When MgSe₂ (#58) (at 300 K) is calculated with r2SCAN, the lattice thermal conductivity is 6.7 W/m-K, the κ_lat without phonon-isotope scattering is 7.1 W/m-K, the lattice thermal conductivity of a polycrystal with 100 nm grains is 4.7 W/m-K, the lattice contribution to the thermal diffusivity is 4.0 mm²/s, the volumetric specific heat at constant volume is 1.67 MJ/(m³ K) and the heat-capacity-weighted anharmonic phonon linewidth as a percentage of frequency is 1.7.
When BiRuSe (P21/c) (at 300 K) is calculated with r2SCAN, the κL along a is 12 W/m-K, the LTC along the b-axis is 11 W/m-K and the κph ∥ c is 12 W/m-K.
We ran r2SCAN on BaAu2P4 (Fddd) (at 300 K) and found that its lattice thermal conductivity is 3.1 W/m-K, its κ_lat without phonon-isotope scattering is 3.1 W/m-K, its lattice thermal conductivity of a polycrystal with 100 nm grains is 2.7 W/m-K, its lattice contribution to the thermal diffusivity is 1.9 mm²/s, its volumetric specific heat at constant volume is 1.59 MJ/(m³ K) and its heat-capacity-weighted anharmonic phonon linewidth as a percentage of frequency is 1.2.
When P₂S₆Zn (#15) (at 600 K) is calculated with r2SCAN, the κL along a is 1.4 W/m-K, the LTC along the b-axis is 1.2 W/m-K and the κph ∥ c is 1.5 W/m-K.
When CaCu(SeO3)2 (C2/c) (at 600 K) is calculated with r2SCAN, the lattice thermal conductivity is 1.9 W/m-K, the κ_lat without phonon-isotope scattering is 1.9 W/m-K, the lattice thermal conductivity of a polycrystal with 100 nm grains is 1.7 W/m-K, the lattice contribution to the thermal diffusivity is 0.69 mm²/s, the volumetric specific heat at constant volume is 2.70 MJ/(m³ K) and the heat-capacity-weighted anharmonic phonon linewidth as a percentage of frequency is 5.5.
When Be₂O₄Si (#148) (at 600 K) is calculated with r2SCAN, the lattice thermal conductivity is 23 W/m-K, the κ_lat without phonon-isotope scattering is 23 W/m-K, the lattice thermal conductivity of a polycrystal with 100 nm grains is 14 W/m-K, the lattice contribution to the thermal diffusivity is 6.0 mm²/s, the volumetric specific heat at constant volume is 3.90 MJ/(m³ K) and the heat-capacity-weighted anharmonic phonon linewidth as a percentage of frequency is 0.91.
We ran r2SCAN+rVV10 on CrS₃Sb (#62) (at 300 K) and found that its κL along a is 2.1 W/m-K, its LTC along the b-axis is 8.4 W/m-K and its κph ∥ c is 1.7 W/m-K.
We ran r2SCAN on GeSi₃Ti₂ (#59) (at 600 K) (remark: metallic, and in good metals electrons carry most of the heat; by r2SCAN, their part is 38 W/(m K) at 300 K; the lattice part leaves out scattering by electrons, so may be too high) and found that its lattice thermal conductivity is 9.4 W/m-K, its κ_lat without phonon-isotope scattering is 9.8 W/m-K, its lattice thermal conductivity of a polycrystal with 100 nm grains is 7.3 W/m-K, its lattice contribution to the thermal diffusivity is 3.4 mm²/s, its volumetric specific heat at constant volume is 2.73 MJ/(m³ K) and its heat-capacity-weighted anharmonic phonon linewidth as a percentage of frequency is 1.4.
We ran r2SCAN on LaMnN2 (Pmmn) (at 600 K) and found that its κL along a is 3.3 W/m-K, its LTC along the b-axis is 6.1 W/m-K and its κph ∥ c is 3.0 W/m-K.
We ran r2SCAN on InLiO₈Rh₄ (#216) (at 300 K) and found that its lattice thermal conductivity is 30 W/m-K, its κ_lat without phonon-isotope scattering is 30 W/m-K, its lattice thermal conductivity of a polycrystal with 100 nm grains is 13 W/m-K, its lattice contribution to the thermal diffusivity is 11 mm²/s, its volumetric specific heat at constant volume is 2.66 MJ/(m³ K) and its heat-capacity-weighted anharmonic phonon linewidth as a percentage of frequency is 0.79.
We ran r2SCAN+U on Al₃CrO₆ (#7) (at 600 K) and found that its κL along a is 12 W/m-K, its LTC along the b-axis is 11 W/m-K and its κph ∥ c is 11 W/m-K.
When Al₂N₃Y (#36) (at 600 K) is calculated with r2SCAN, the lattice thermal conductivity is 8.6 W/m-K, the κ_lat without phonon-isotope scattering is 8.6 W/m-K, the lattice thermal conductivity of a polycrystal with 100 nm grains is 5.5 W/m-K, the lattice contribution to the thermal diffusivity is 2.9 mm²/s, the volumetric specific heat at constant volume is 2.98 MJ/(m³ K) and the heat-capacity-weighted anharmonic phonon linewidth as a percentage of frequency is 1.7.